surface-fluorinated (1̄11)-oriented monoclinic HfO₂ (fluorine areal density 18.3 nm⁻²), O atom (bonded to H and C, and to Hf of the surface; donating an H bond to F) of intact adsorbed MeOH, adsorbed at a surface density of 0.76 × 10¹⁴ per cm² by r²SCAN ΔSCF on r²SCAN+rVV10 geometries (remark: not checked against measurements; the surface is metastable, as it has a lower form; a bond of the surface opens) => O 1s CLS (ref. O bonded to H and C in MeOH gas) 0.97 eV, initial-state part of the O 1s shift (relative to O bonded to H and C in gaseous MeOH) 2.95 eV, final-state (screening) part of the O 1s shift (relative to O bonded to H and C in gaseous MeOH) -1.98 eV
a-In–Ga–Zn–O with cation ratio In:Ga:Zn = 1:2:1, In atom (neighbours O at 2.07, 2.12, 2.21, 2.23, 2.24 and 2.40 Å; nearest metal Ga at 3.03 Å; 2.66 Å from the defect) at interstitial H (charge +1; as a hydroxyl; nearest metals In at 2.7 Å, Ga at 2.9 Å, In at 2.9 Å, Ga at 3.2 Å and Ga at 3.3 Å) by LAK ΔSCF on r²SCAN geometries (remark: not checked against measurements; a learned potential made the glass; includes a lasting rearrangement of the glass; without the cell's charged background, about 0.2 eV higher per unit of positive charge) => In 3d chemical shift in binding energy, referenced to the average of all In sites in the defect-free film 0.08 eV
tetragonal HfSiO₄ (hafnium silicate) [I4₁/amd], P_Si defect, M_tot = 1 μ_B at q = -2, M_tot = 0 μ_B at q = -3 by DD-r²SCAN (remark: one charge is never the lowest (negative U); it has rearranged away from the named sites; one vibration describes it poorly; such values missed their lab check) => mean number of phonons emitted (Huang–Rhys factor) on relaxing in charge state -2 from the charge -3 geometry 46, effective vibrational quantum ħΩ at charge -2 along the generalized coordinate Q between charge states -2 and -3 46 meV, mean number of phonons emitted (Huang–Rhys factor) on relaxing in charge state -3 from the charge -2 geometry 58, effective vibrational quantum ħΩ at charge -3 along the generalized coordinate Q between charge states -2 and -3 35 meV, PL band width W(0 K) for hole capture by the -3 state 0.47 eV
clean (110)-oriented NiAl surface, I atom (bonded to Ti, and to Al of the surface; one of 2 alike) of intact adsorbed TiI4, adsorbed at a surface density of 1.08 × 10¹⁴ per cm² by PBEsol ΔSCF on r²SCAN+rVV10 geometries (remark: its lab check passed, but had no case like this; at best metastable, as a reacted form is lower) => iodine 3d5/2 electron binding energy below the Fermi level after calibration against a single experimental peak 619.47 eV